| Crystal | Symmetry | Method | Computed band gap [eV] |
|---|---|---|---|
| KLu2NbO6 | P21/c | TASK | 4.35 |
| CuAs2O4 | P42/mbc | r2SCAN+D3(BJ) | 1.56 |